DFT results

HSE12 predicts that the (110) surface of Ta5W4Pt [P4/mmm, #123] (9.1 Å film) has an electron work function of 4.88 eV. r2SCAN+D3(BJ) gives the (10-10) surface of VAl5 [P6_322, #182] (4.2 Å film) an electron work function of 4.13 eV. HISS predicts that the (001) surface of HfNb2Sb [Cmcm, #63] (5.3 Å film) has an electron work function of 3.77 eV. HISS predicts that the (110) surface of TaNbCrFe [P4mm, #99] (8.6 Å film) has an electron work function of 4.59 eV. DFT (r2SCAN) gives the (110) surface of rock-salt PuAs (12.2 Å film) an electron work function of 3.20 eV. SCAN+rVV10 predicts that a (101) slab of NbPd (about 9 Å thick ({111} on the underlying cubic axes), with Ta for the outermost Nb) has an electron work function of 4.91 eV. DFT (r2SCAN) predicts that the (0001) surface of Rh3Ga2Al2 [R-3m, #166] (13.5 Å film) (remark: doubtful) has an electron work function of 4.75 eV. rVV10 gives a sheet of Ge2SbS3 [P21/m] (2 layers) (remark: doubtful) an electron work function of 5.31 eV.